compound; symmetry; system; theory; remark; result
K₂MnP₂S₆ (010); P2₁/c; terminated by K over S; r2SCAN+rVV10; -; isotropic part of the surface stress tensor (positive for tension) -0.2 N/m
C7H7NO5U; P-1; (01-1) surface, ending in H (out of CH) over H, C, half a plane of C, H, C, O, C (out of CH) and HN; r2SCAN+rVV10; -; surface energy 0.16 J/m²
La₄SiO₈; Pnma; P-for-Si substitution (P_Si), in the growth limit that most favours this defect; r2SCAN with HSE06 band edges; -; defect formation energy at mid-gap -0.33 eV
AgHg₂GaS₄; I4̄2m; -; r2SCAN; -; volume 23.7 Å³/atom
Cs₃Pr₂PmS₆; C2/m; Cs vacancy (V_Cs), at (x, y, z) = (0, 0.33, 0), Wyckoff 4g; r2SCAN+rVV10 with HSE06 band edges; further charges may be stable; photoluminescence linewidth at 300 K for recombination of a conduction-band electron with the defect in charge state 0 0.38 eV
Gd₃CuO₆ (011̄); P1̄; terminated by a half layer of CuO₂ over GdO, from the bulk band edges; HSE06; -; VBM depth below vacuum 6.69 eV
Hg₄CdTe₅ (112̄0); P3m1; terminated by Hg₄CdTe₅ over Hg₄CdTe₅; r2SCAN+rVV10; -; "perpendicular relaxation of the outermost mercury atoms away from the slab's central plane -0.60 Å; perpendicular relaxation of the outermost cadmium atoms away from the slab's central plane -0.61 Å; perpendicular relaxation of the outermost tellurium atoms away from the slab's central plane 0.19 Å"
CuAlGeS₄ (001); I4̄; terminated by Ge over 2 S, from the bulk band edges; HSE06; -; E_vac − E_CBM 2.87 eV
Ta₂PdSe₂S₄; C2/m; -; r2SCAN+rVV10; -; theoretical bandgap in the monolayer limit 0.00 eV
Rb₂WCl₆ (110); C2/m; terminated by RbCl₃ over W, from the bulk band edges; r2SCAN+U+rVV10; -; VBM depth below vacuum 6.03 eV
Mg₂GeSiN₄; Pmn2₁; Al-for-Ge substitution (Al_Ge), in the growth limit that most favours this defect; r2SCAN with HSE06 band edges; further charges may be stable; "E_form at the VBM (q = 0) 1.24 eV; E_form at the VBM (q = -1) 2.28 eV"
ZnSiP; Cm; -; r2SCAN+rVV10; -; enthalpy of formation -0.17 eV atom⁻¹
TiNb₂C₃ (010); C2/m; terminated by TiNbC₂ over Nb₂C₂; r2SCAN; -; work function 3.70 eV
MnIr₄ (121); I4/m; terminated by MnIr₄ over MnIr₄; r2SCAN; -; isotropic part of the surface stress tensor (positive for tension) 3.5 N/m
Ho2Pd2In; P4/mbm; (110) surface, ending in half a plane of Ho over Pd; r2SCAN; -; work function 3.55 eV
chalcopyrite ZnSiSb₂; -; neutral Zn vacancy (V_Zn), Zn-rich limit; r2SCAN+rVV10; -; "defect formation energy without geometry optimisation 1.96 eV; ΔM_net 0.0 Bohr magnetons"
YSc (101); Pmma; terminated by a half layer of Sc over Y; r2SCAN; -; work function 3.20 eV
Mg₂GaPN₄; Pmn2₁; Ga-on-N antisite (Ga_N), 4b site (0.22, 0.81, 0.09); DD-RSH-CAM; further charges may be stable; "trap level Et − Ev (+/0) 2.93 eV; trap depth Ec − Et (+/0) 1.98 eV; trap level Et − Ev (0/−) 3.54 eV; trap depth Ec − Et (0/−) 1.37 eV; trap level Et − Ev (−/2−) 4.53 eV; trap depth Ec − Et (−/2−) 0.38 eV"
wurtzite GaN; P6₃mc; B-Zn pair (B_Ga–Zn_Ga); HSE06; -; "net magnetic moment of the defect with charge 0 1 Bohr magnetons; net magnetic moment of the defect with charge -1 0 Bohr magnetons"
alpha-Al₂O₃; R3̄c; Mn-for-Al substitution (Mn_Al); HSE06; -; "trap level Et − Ev (+/0) 2.63 eV; trap depth Ec − Et (+/0) 5.47 eV; trap level Et − Ev (0/−) 3.82 eV; trap depth Ec − Et (0/−) 4.28 eV"
m-ZrO₂; -; Zr interstitial (Zrᵢ); r2SCAN with HSE06 band edges; further charges may be stable; 300 K emission peak width (FWHM) for capture of a VBM hole by the +3 charge state 0.60 eV
LiPrO₂; P2₁/c; Li interstitial (Liᵢ); r2SCAN with HSE06 band edges; further charges may be stable; "number of unpaired electrons (q = +1) 0.00; number of unpaired electrons (q = 0) 1"
MgHgSe2; Cm; Hg vacancy, site 2a at 0.75 0 0.24, in the growth that favours it most; r2SCAN+rVV10 with HSE06 band edges; -; E_form at the VBM (q = -2) 3.28 eV
La2ScCrS6; P21/c; (001) surface, ending in half a plane of La2S2 over 2 S, ScCr, 2 S and La2S2, from the bulk band edges; HSE06; -; E_vac − E_CBM 3.23 eV
CaZrGeO₅; P1̄; neutral Zr vacancy (V_Zr), 1b position, fractional coordinates (0, 0, 0.5), zirconium-rich conditions; r2SCAN; -; ΔM_net 0.0 Bohr magnetons
α-GeTe; R3m; Zr on Ge's site; r2SCAN+rVV10 with HSE06 band edges; further charges may be stable; 300 K emission peak width (FWHM) for capture of a VBM hole by the +1 charge state 0.17 eV
Sc₆Mg₃O (0001); R3̄m; terminated by a half layer of O over 3 Sc; r2SCAN; -; perpendicular relaxation of the outermost oxygen atoms away from the slab's central plane -0.44 Å
Ag₂BiTe₃; P2₁/m; -; r2SCAN+rVV10; -; "interlayer spacing in the crystal 6.38 Å; shortest distance between atoms in adjacent layers 3.33 Å"
Sr2Zr3O8; C2/m; N on O's site, site 4i at 0.1 0 0.41; HSE06; -; "trap level Et − Ev (3+/2+) 0.68 eV; trap depth Ec − Et (3+/2+) 4.83 eV; trap level Et − Ev (2+/0) 1.53 eV; trap depth Ec − Et (2+/0) 3.98 eV; trap level Et − Ev (0/−) 2.04 eV; trap depth Ec − Et (0/−) 3.47 eV"
Gd2ZnO4; C2/m; (311) surface, ending in half a plane of Gd2ZnO over half a plane of O, half a plane of O, half a plane of Gd2ZnO and Gd2ZnO; r2SCAN; -; magnetic moment within the atomic spheres of the uppermost Gd atoms 6.82 Bohr magnetons
GeAsS; Pnna; Cl-for-S substitution (Cl_S); HSE06; further charges may be stable; "trap level Et − Ev (+/−) 1.74 eV; trap depth Ec − Et (+/−) 0.85 eV"
RuMo₂Se₄; P1̄; N-for-Se substitution (N_Se), 2i site, fractional coordinates 0.37, 0.63, 0.27, growth regime where this defect forms most readily; r2SCAN with HSE06 band edges; further charges may be stable; defect formation energy at mid-gap 2.09 eV